First-principles data

Crystal & Symmetry & Theory & Result \\
\hline
AgS4 & C2 & DFT-PBE & density 2.66 g/cm³; cohesive energy 2.92 eV/atom \\
Ba2FeO4 & P21/c & r²SCAN+U & density 5.51 g/cm³; energy above competing phases 25 meV/atom \\